* HfNb2C3 (#164): WC mean density of states in a window of roughly ±0.2 eV centred on EF 0.306 states/eV per atom